The recoil ejection of S from the surface of initially bare Cu(110), then modified (added S: 16.7 per nm²) (kick along the outward normal to the S atom, which has 4 S-Cu bonds to the surface and is outermost, 0.72 nm² cell at 0 K, one trajectory after a recoil of 5.734 eV) was studied in r²SCAN molecular dynamics, where its restoring force on the sulfur atom at t = 129.6 fs equals 0.26 eV/Å.